When the initial uptake of Hf(NO3)4 with no inhibitor on TiN(111) with a full O layer on the sites of the next N layer and one third of the O terminated by H, versus amorphous SiO2 (4.1 OH/nm²) (precursor pressure at the surface 10 Pa) is calculated with transition-state theory on r²SCAN+rVV10 (no better than guessing on published processes) (remark: this method missed its lab check on sticking probabilities; first steps on ideal surfaces, not a film's selectivity; one patch of a glass that a learned potential made; the limits are for a further step that takes 1 s or no time; the slab has a lower form; this approach missed its lab check on selectivity; uptake on oxidised TiN is rough), the lower bound of log10 of the oxidized-TiN-to-SiO2 uptake-rate ratio at 150 °C is 0.0, the lower bound of log10 of the oxidized-TiN-to-SiO2 uptake-rate ratio at 250 °C is 1.6, the upper limit of log10 of the uptake rate on oxidised TiN over that on SiO2 at 150 °C is 1.8 and the upper limit of log10 of the uptake rate on oxidised TiN over that on SiO2 at 250 °C is 2.6.